According to optB88-vdW, Ga4AlN5 (R-3m) has a mean electron effective mass of 0.25 electron masses.
According to vdW-DF-cx, CaH12O6Br2 (P321) (-1% uniaxial deformation along [0001]) has a mean electron effective mass of 0.40 electron masses.